DFT results

Q: What does PET-OMATPES, in a cluster expansion on structures that the potential relaxed and DFT didn't give for Ni31Ge6Si6 (space group P321) (pair: Ge Si) (remark: not scaled to DFT)?
A: The fractional antisite occupancy at 1000 K from a cluster expansion fitted to a machine-learning interatomic potential and scaled to DFT is 50 % and the ordering energy from an MLIP-based cluster expansion, scaled to DFT is -1 meV per atom.